Compound & Symmetry & System & Method & Work function [eV] \\
\hline
Bi$_2$SnHg & Fm$\bar{3}$m & (110) face, d$_{slab}$ = 13.5 Å & MGGAC & 4.2 \\